DFT results

Formula & Symmetry & Case & Functional & Remark & Result \\
\hline
pristine Ir(111) & - & C atom (bonded to O and Mo, and to Ir of the surface; one of 3 alike) of intact adsorbed Mo(CO)6, coverage 0.98 per nm² & PBEsol ΔSCF on r2SCAN+rVV10 geometries & its lab check passed, but had no case like this; at best metastable, as a reacted form is lower & C 1s core-level binding energy (CLBE, Fermi-level reference, aligned to one measured peak) 285.98 eV \\
amorphous mixed oxide of indium, gallium and zinc in the atomic proportions 1:2:1 & - & O atom (neighbours Ga at 1.86 Å (which has 3 O), Ga at 1.99 Å (6 O), In at 2.11 Å (6 O), In at 2.57 Å (5 O); 2.87 Å from the defect) at an O vacancy holding one H (charge 0; as H on metal; the missing O was bonded to 2 Ga and 1 Zn; nearest metals Ga at 1.6 Å, Zn at 2.1 Å, Ga at 2.3 Å, Ga at 3.1 Å and Zn at 3.1 Å) & r²SCAN & not checked against measurements; a learned potential made the glass; this form is never the stable one in HSE06 & ¹⁷O a$_{iso}$ -39.2 MHz; ¹⁷O hyperfine principal value (smallest in magnitude) -27.4 MHz; oxygen-17 principal hyperfine parameter A of intermediate magnitude -27.7 MHz; principal ¹⁷O hyperfine coupling constant of largest magnitude -62.6 MHz \\
NiAs-type CuSn & P63/mmc & - & RPBE + Boltzmann transport & the same calculation in r2SCAN missed its lab check & EMFP at 295 K, ∥ a (ρλ product / phonon-limited resistivity) 13.7 nm; phonon-limited electron mean free path at 295 K along the c axis, calculated as ρλ divided by the phonon-limited resistivity 12.0 nm; current-weighted electron mean free path along the a axis at 295 K 14.0 nm; electron mean free path along [001], weighted by contribution to the current, at 295 K 13.2 nm \\
gaseous Si(allyl)H3 & - & name: (allyl)silane & ωB97M-V//ωB97X-D3(BJ) & - & energy of the relaxed cation relative to the cation at the neutral geometry -0.57 eV \\
amorphous InZnO_x (In/Zn = 1/3) & - & O atom (bonded to 3 Zn; to 4 Zn without the defect; 1.59 Å from the defect) at interstitial H (charge +1; as a hydroxyl; nearest metals Zn at 2.3 Å, In at 2.5 Å, Zn at 2.7 Å, Zn at 2.7 Å and Zn at 2.8 Å) & r²SCAN & such values missed their lab check; a learned potential made the glass; includes a lasting rearrangement of the glass; the sign means little, as η is near 1 & NQCC C_Q for ¹⁷O 1.89 MHz; EFG asymmetry parameter η 0.98 \\
loss of one H atom from adsorbed CHNH$_{2}$ to the surface, forming CNH$_{2}$* and H*, on Si-terminated TiSi$_{2}$ (C54) (111) & - & - & optB88-vdW//rev-vdW-DF2 & not checked against measurements & ΔE$_{r}$ (each adsorbed species calculated separately) 0.35 eV \\
cassiterite (O$_{2}$Sn) & - & iron incorporated on the tin sublattice (Fe$_{Sn}$), charge -1, spin 5/2, about D2h symmetry, nucleus: Sn with 6 O at 2.03 to 2.08 Å, 3.69 Å from the atom with the most spin, mean of 8 alike & DD-PBE0 on HSE06 geometries & the isotropic part lacks core polarization & a$_{iso}$(¹¹⁹Sn) -11.5 MHz; anisotropic ¹¹⁹Sn hyperfine coupling constant b (A∥ = a + 2b) -1.21 MHz \\
F_O defect in a-In-Ga-Zn-O with a cation ratio of In:Ga:Zn = 3:2:1 & - & at an O site originally bonded to Ga at 1.85 Å, Ga at 1.97 Å, In at 2.25 Å, In at 2.63 Å, Fermi level at the conduction band minimum, against ½F2 and ½O2 & HSE & a learned potential made the glass; not checked against measurements; one site in one model & energy required to form the defect in charge state +1 -0.49 eV; energy required to form the defect in charge state -1 0.75 eV \\
CHF$_{3}$ on α-quartz SiO$_{2}$(0001) with 9.7 geminal silanols per nm² & - & coverage 0.70 per nm², intact & ωB97M-V//r2SCAN+rVV10 & the same calculation in r2SCAN+rVV10 missed its lab check & electronic adsorption energy ΔE$_{ads}$, exothermic negative -0.26 eV \\
zinc-blende AsGa & - & potassium incorporated on the gallium sublattice (K$_{Ga}$), charge -2, K relaxed off the site, no free-carrier scattering, 1e20 defects/cm³ & r2SCAN + T-matrix and Boltzmann transport & this method missed its lab check on dopants that give free carriers; rough, as an atom is too loosely held to be harmonic & phonon thermal conductivity at 300 K with the defect's mass mismatch but unchanged force constants 39.3 W/m-K \\
amorphous Si3N4 with 4.3 NH2 and 4.3 NH per nm² & - & F atom (in F5Mo; bonded to Mo; F-Mo 1.92 Å) of reacted MoF6 (split into F5Mo (on N) and F (on Si)), coverage 0.86 per nm² & r2SCAN+rVV10 & one small patch, and a learned potential made the glass; the surface is metastable, as it has a lower form; other products may be lower & Δz above the uppermost heavy atom of the adsorbate-free surface 1.7 angstrom \\
wurtzite AlN alloyed with Sc at 8.33% of the cation sites & - & (0001) film at -1% biaxial strain, one quasi-random Al44Sc4N48 cell & GGA-PBEsol & not checked against measurements & stiffened longitudinal acoustic velocity along c 10.37 km s⁻¹ \\